Calculated properties

According to PBE0-D3(BJ), the gas-phase reaction CH3I → CH3 + I has a d(C-I) to the leaving ligand in the reactant of 2.129 angstrom, a Wiberg-Mayer bond order to the leaving group (total) of 1.02, a relaxed force constant of the bond that breaks of 225 N/m, a net charge on the dissociating ligand in the undissociated reactant from Bader analysis of 0.01 e and a De to unrelaxed fragments of 297 kJ/mol.